At the GGA-PBEsol level, Ca2CN2H2 [P-3m1] (on the lattice of Sr2CN2H2) shows a conduction-band effective mass of 0.94 m0.
According to GGA-PBEsol, NiAs-type BaO [P6₃/mmc, No. 194] (-3% biaxial strain in the (10-10) plane, other dimensions held) (remark: doubtful) has a conduction-band effective mass of 0.50 m0. In experiments on unstrained BaO (phase not stated), the electron mass is 0.86 m_e (500 to 700 K, polaron, Hall mobility).